Within DFT-r2SCAN, monoclinic InAuPt2Ba8 (space group P2/m) is found to have a density of states at the Fermi energy of 0.80 per eV per atom.
Within DFT-r2SCAN, hexagonal Mg2Sr2GeSi (space group P-6m2) is found to have a band gap E_g neglecting spin-orbit coupling (r2SCAN) of 0.17 eV.
Within DFT-HSE06, tetragonal GaNi2Zr2Sb (space group I-42d) is found to have a computed minimum direct band gap of 0.70 eV, a computed energy gap including spin-orbit interaction of 0.70 eV and a computed spin-orbit-corrected direct band-gap energy of 0.70 eV.
Within DFT-r2SCAN, rhombohedral ZnPd6Ba2P (space group R-3m) is found to have a magnitude of C_Q(Zn) of 37.4 MHz, a frequency of the uppermost Zn NQR line of 11.2 MHz, a V_zz(P) of 3.52 ×10²¹ V/m² and a η_Q(P) of 0.00.
hexagonal NiLa2Si3 (space group P6/mmm) was studied in DFT-r2SCAN, where its number of 5d electrons per lanthanum atom in filled states equals 2.2, its band center ε_5d − E_F of occupied La states equals -2.35 eV, its number of 4f electrons per lanthanum atom in filled states equals 0.2, its band center ε_4f − E_F of occupied La states equals -1.75 eV, its number of 3d electrons per nickel atom in filled states equals 8.9 and its band center ε_3d − E_F of occupied Ni states equals -1.92 eV.
Within DFT-r2SCAN, tetragonal AuPtBa4 (space group P4/mmm) is found to have an average Bader volume per Ba atom of 34.2 Å3, an average Bader volume per Pt atom of 48.2 Å3 and an average Bader volume per Au atom of 51.0 Å3.
Within DFT-r2SCAN, the 119Sn Mössbauer spectrum of orthorhombic Sn3InBa (space group Cmcm) is found to have a site-averaged isomer shift δ_IS (CaSnO3 or SnO2 reference) of 2.34 mm/s.
tetragonal In4MgSr5 (space group P4/mmm) was studied in DFT-r2SCAN, where its plasma energy ħω_p equals 4.54 eV, its rms electron group velocity at E_F equals 6.91 ×10⁵ m/s, its electrical resistivity times electron MFP equals 17.3 ×10⁻¹⁶ Ω m², its minimum plasma energy ħω_p equals 3.63 eV, its largest principal plasma frequency equals 4.94 eV and its resistivity–mean free path product along the best axis equals 15.1 ×10⁻¹⁶ Ω m².
CsCl-type FeSi was studied in DFT-r2SCAN, where its unscreened free-electron (Drude) plasma energy equals 2.49 eV, its solar absorptivity of the opaque material equals 53 %, its luminous transmittance T_lum for a 10 nm thin film equals 22 % and its interband ε_2 averaged over 800–2500 nm equals 19.
orthorhombic RhNb (space group Pmma) was studied in DFT-r2SCAN, where its mean net atomic charge of Nb from Bader analysis equals 1.09 e and its mean net atomic charge of Rh from Bader analysis equals -1.09 e.
Within DFT-r2SCAN, monoclinic Zn7AuAg2 (space group Cm) is found to have a density of states at the Fermi energy of 0.25 per eV per atom.
orthorhombic Bi3In2Sr3 (space group Cmcm) was studied in r2SCAN+rVV10, where its volume equals 34 Å³ per atom.